Calculated properties

Q: What does PET-MAD-S 1.6 (machine-learned potential) give for cubic Ba₂ZrTiO₆ (space group Fm3̄m) (remark: doubtful: the cell and its end members may not have kept one structure)?
A: The enthalpy of mixing ΔH_mix from the Pm3̄m end members BaZrO₃ and BaTiO₃ is -2.694 meV per atom.